DFT (PBEsol) predicts that a freestanding sheet of Zr$_{3}$Cl$_{4}$F$_{2}$ (remark: doubtful: the cell and its end members may not have kept one structure) has an alloy formation energy referenced to the corresponding ZrCl$_{2}$ and ZrF$_{2}$ sheets of 3.703 meV atom⁻¹.